{"compound": "gaseous PO2H⁺", "system": "doublet, cation of: hydridodioxophosphorus", "method": "ωB97X-D3(BJ)", "vibrational wavenumber in the harmonic approximation (mode 1 out of 6, lowest first) [1/cm]": 300, "vibrational wavenumber in the harmonic approximation (mode 2 out of 6, lowest first) [1/cm]": 590, "vibrational wavenumber in the harmonic approximation (mode 3 out of 6, lowest first) [1/cm]": 852, "vibrational wavenumber in the harmonic approximation (mode 4 out of 6, lowest first) [1/cm]": 987, "vibrational wavenumber in the harmonic approximation (mode 5 out of 6, lowest first) [1/cm]": 1428, "vibrational wavenumber in the harmonic approximation (mode 6 out of 6, lowest first) [1/cm]": 2471}
{"compound": "otherwise H-passivated Si(001)-(2×1) surface", "system": "band of the antisymmetric Si-H stretch of SiH3 bonded to Ge (2 modes per cell) at the reacting site after the step SiH3Cl(g) → SiH3* + Cl* (at neighbouring atoms of two dimers in one row (bare Ge and bare Ge)), 2.4 nm² cell", "method": "rev-vdW-DF2", "remark": "the product may have lower forms", "intensity-weighted band center in the harmonic approximation [1/cm]": 2159}
{"compound": "hydroxylated (-111) surface of monoclinic HfO2 with 2.3 terminal OH/nm² and 2.3 bridging OH/nm²", "system": "band of the O-H stretch of OH bonded to Hf (2 modes per cell) at the reacting site before the step Mo(CO)6 → Mo(CO)5* + CO, 1.3 nm² cell", "method": "rev-vdW-DF2", "remark": "such values missed their lab check in r2SCAN+rVV10", "intensity-weighted band center in the harmonic approximation [1/cm]": 3684}
{"compound": "ordered Hf0.5Zr0.5O2", "space_group": "Pc", "system": "Y substituting for Zr adjacent to an interstitial H atom, polar orthorhombic phase, Hf and Zr in alternate (001) planes, charge -2, C1 symmetry, local vibrational mode: the highest of 3", "method": "RPBE at r²SCAN's lattice", "harmonic frequency calculated in the 96-atom host supercell with one k-point [1/cm]": 1456}
{"compound": "4H-CSi", "system": "As substituting for Si adjacent to a C-on-Si antisite, 4H polytype, charge +1, C1 symmetry, local vibrational mode: the 3rd highest of 6 found about its light atoms, mostly of atoms other than the defect's C, in a phonon gap", "method": "PBEsol at r²SCAN's lattice", "remark": "its lab check passed, but had no case like this; the defect has a further local mode, which wasn't calculated", "vibrational frequency in the harmonic approximation [1/cm]": 695}
{"compound": "gaseous Bi(SH)⁺", "system": "doublet, cation of: (sulfanyl)bismuth", "method": "ωB97X-D3(BJ)", "vibrational wavenumber in the harmonic approximation (mode 1 out of 3, lowest first) [1/cm]": 415, "vibrational wavenumber in the harmonic approximation (mode 2 out of 3, lowest first) [1/cm]": 696, "vibrational wavenumber in the harmonic approximation (mode 3 out of 3, lowest first) [1/cm]": 2704}
{"compound": "α-cristobalite SiO2(101) surface with 4.9 single silanol groups per nm²", "system": "band of the Si-O stretch of OH bonded to Si (mixed with the bend of OH bonded to Si; motion of the slab's own bonds; the lower in wavenumber of 2 such; 7 modes per cell), 1.6 nm² cell", "method": "rev-vdW-DF2", "remark": "such values missed their lab check in r2SCAN+rVV10", "intensity-weighted band center in the harmonic approximation [1/cm]": 863}
{"compound": "wurtzite OZn", "system": "Cu substituting for Zn adjacent to an interstitial H atom, charge 0, Cs symmetry, local vibrational mode: the 3rd highest of 4, a bend or wag of H across its bond to O", "method": "RPBE at r²SCAN's lattice", "vibrational frequency in the harmonic approximation [1/cm]": 782}